Computed values

When neutral v_S (site 4 of 4) in Cd3 Mg3 S4 Se2 in Cm (36-atom cell, from the pure elements) is calculated with MACE-MPA-0 (machine-learned potential), the defect formation enthalpy ΔHf is 2.38 eV.